Simulation summary

compound & space group & case & method & remark & result \\
\hline
triclinic TeI4 & P-1, triclinic & neutral I vacancy (site 3 of 4), 30-atom supercell, I-rich conditions & PET-OMat-S (machine-learned potential) & doubtful: it includes the strain energy of another functional's geometry & formation enthalpy 0.94 eV \\
CoPd4Al5 & P4/mmm & (110) surface, 6.3 Å film & HISS & doubtful: it includes the strain energy of another functional's geometry & surface energy σ 1.53 J/m2 \\
tetragonal InAlAsSb & P-4m2, tetragonal & neutral antisite Sb on the Al sublattice, 32-atom host supercell, chemical potentials taken from the elemental phases & r2SCAN+D4 & doubtful: it includes the strain energy of another functional's geometry & formation enthalpy 2.07 eV \\
tetragonal CdAs2 & I4122, tetragonal & Cl substitutional on As, site fraction 1/16 & GGA-PBEsol & - & substitution energy E_sub 0.41 eV \\
tetragonal Sr2Sc2Bi2S & I4/mmm, tetragonal & (100) slab, film 12.2 angstroms in thickness & HSE06 & doubtful: it includes the strain energy of another functional's geometry & surface energy σ 0.57 J/m2 \\
tetragonal RbCuCl3 & I4/mcm, tetragonal & (100) slab, film 10.5 angstroms in thickness & GGA-PBEsol & - & workfunction 6.31 eV \\
cubic MgZrIrAl & F-43m, cubic & (110) slab, film 6.8 angstroms in thickness & GGA-PBEsol & - & surface energy σ 1.69 J/m2 \\
trigonal Pt4Cu2Al9 & P3m1, trigonal & Ga substitutional on Al (site 6 of 9), site fraction 1/27 & r²SCAN & - & substitution energy E_sub 0.48 eV \\
A15 Nb3Ge & - & - & WC & - & N(E) within ~0.4 eV of E_F 1.124 states/eV per atom \\
rutile-type IrO2 & - & (100) slab, film 6.7 angstroms in thickness & r²SCAN & doubtful: the cells may differ in a second way, such as a distortion that only some of them made, so their differences needn't come from the stated change & workfunction 6.44 eV \\
orthorhombic SrSbO2Cl & Cmcm, orthorhombic & - & GGA-PBEsol & without LO-TO splitting & highest-frequency Γ mode without LO–TO splitting 594 1/cm \\
monoclinic V2MnBr6 & C2/m, monoclinic & neutral Br vacancy (next to 3 V), 27-atom host supercell, chemical potentials taken from the elemental phases & LDA & not the ground state; doubtful: it includes the strain energy of another functional's geometry & formation enthalpy 4.28 eV \\